We ran B2GP-PLYP-D3(BJ)//ωB97X-D3(BJ) on the gas-phase dissociative ionization e⁻ + Mo(acac)3 → Mo(acac)2⁺ + acac + 2 e⁻ (acac: acetylacetonato) (remark: not checked against measurements) and found that its thermochemical threshold energy at 0 K is 10.12 eV.
When an In atom (neighbours O at 2.07, 2.09, 2.15, 2.20 and 2.23 Å; nearest metal Ga at 3.18 Å) in amorphous indium gallium oxide with an atomic In:Ga ratio of 1:2 (defect-free, quenched sample 4) is calculated with r2SCAN ΔSCF (remark: not checked against measurements; a learned potential made the glass), the core-level In 3d binding-energy shift (relative to its element's mean in the defect-free film) is 0.00 eV.